PdRuMoO6 (P4_2nm) / r2SCAN / cell volume per atom 11.1 Å^3/atom
MnSc2HfSe6 (R3) / r2SCAN+rVV10 / ρ_calc 5.54 g/cm^3 / decomposition energy ΔEd (compound minus competing phases) 45 meV/atom / cohesive energy per atom 5.07 eV atom⁻¹
AgBi2SbO6 (R3) / r2SCAN+rVV10 / ρ_calc 8.62 g/cm^3 / decomposition energy ΔEd (compound minus competing phases) 72 meV/atom / cohesive energy per atom 4.07 eV atom⁻¹
LiCrB2O4(OH)2 (C2/c) / r2SCAN+U / maximum magnetic moment on an individual atom 2.39 Bohr magnetons / magnetization 0.00 T / lowest energy among non-FM spin configurations, referenced to FM -33 meV per magnetic atom
NiAs2S4 (C2/m) / r2SCAN+rVV10 / ρ_calc 3.83 g/cm^3 / decomposition energy ΔEd (compound minus competing phases) 45 meV/atom / cohesive energy per atom 3.58 eV atom⁻¹
Ba2LuO3(O2) (P4/mmm) / r2SCAN / cell volume per atom 18.8 Å^3/atom
BeAl2VO6 (P2_1/c) / r2SCAN+U / ρ_calc 4.03 g/cm^3 / decomposition energy ΔEd (compound minus competing phases) 11 meV/atom
HfTaN3 (Pnma) / r2SCAN / ΔHf -1.50 eV atom⁻¹
PrZn3WN5 (P2_1) / r2SCAN / cell volume per atom 13.5 Å^3/atom
TeO3 (C2/c) / r2SCANh / ΔHf -0.64 eV atom⁻¹; vs measured: TeO3 (R-3c): formation enthalpy -352 kJ/mol
As2TeSeS (P2_1/c) / r2SCAN+rVV10 / magnetic moment per atom 0.00 μ_B/atom
CsTe3I (P-1) / r2SCAN / magnetic moment per atom 0.00 μ_B/atom